Ba4CoRe2O12 [R-3m] was studied in r²SCAN+U, where its electron effective mass m* equals 2.30 m₀.

Ba2AcPaAs4 [P2/m] was studied in r²SCAN+rVV10, where its electron effective mass m* equals 0.44 m₀.

K2Li2SnTe4 [Fmm2] was studied in r²SCAN+rVV10, where its electron effective mass m* equals 0.50 m₀.

Ra3Si6O9N4 [P3] was studied in r2SCAN meta-GGA, where its electron effective mass m* equals 0.38 m₀.

Li2TlBiBr6 [R-3] was studied in r²SCAN+rVV10, where its electron effective mass m* equals 0.78 m₀.

PbYIO6 [P-31c] was studied in r2SCAN meta-GGA, where its electron effective mass m* equals 0.73 m₀.

Within r²SCAN+rVV10, Tl2TiS4 [Pbca] is found to have an electron effective mass m* of 3.10 m₀.

TlBi(CO3)2 [C2/c] was studied in r2SCAN meta-GGA, where its electron effective mass m* equals 0.92 m₀.

carbon dioxide [P4_2/mnm] was studied in r²SCAN+rVV10, where its electron effective mass m* equals 0.70 m₀.

Ag2HF3 [P-1] was studied in r2SCAN meta-GGA, where its electron effective mass m* equals 0.54 m₀.

Within r²SCAN+U, CaFe2Sb2(PO4)6 [R-3] is found to have an electron effective mass m* of 37.00 m₀.

GaMo4Se8 [Imm2] was studied in r2SCAN meta-GGA, where its electron effective mass m* equals 9.10 m₀.

Within r²SCAN+rVV10, Tl3BiO3 [P21/m] is found to have an electron effective mass m* of 0.26 m₀.

RbHgCrF6 [P312] was studied in r²SCAN+U, where its electron effective mass m* equals 1.00 m₀.

Within r²SCAN+rVV10, Cu2Sn2Cl7 [C2/m] is found to have an electron effective mass m* of 13.00 m₀.

Within r²SCAN+rVV10, Sc(NH3)(NH2)F2 [P2_1/c] is found to have an electron effective mass m* of 11.00 m₀.

Within r2SCAN meta-GGA, CoGe [Pnma] is found to have an electron effective mass m* of 2.00 m₀.

Within r2SCAN meta-GGA, ameghinite (NaB3O3(OH)4) is found to have an electron effective mass m* of 0.58 m₀.

RbEr(SeO3)Cl2 [P2_1/c] was studied in r2SCAN meta-GGA, where its electron effective mass m* equals 5.60 m₀.

Within r2SCAN meta-GGA, Ag6CuF8 [C2/m] is found to have an electron effective mass m* of 0.48 m₀.

Fr2LiAl3F12 [R-3m] was studied in r2SCAN meta-GGA, where its electron effective mass m* equals 0.46 m₀.

Ag2CdSiSeS3 [Cm] was studied in r2SCAN meta-GGA, where its electron effective mass m* equals 0.21 m₀.

Within r²SCAN+rVV10, GaSiTe [R-3m] is found to have an electron effective mass m* of 0.27 m₀.

KBa4Bi3O [I4/mcm] was studied in r²SCAN+rVV10, where its electron effective mass m* equals 0.77 m₀.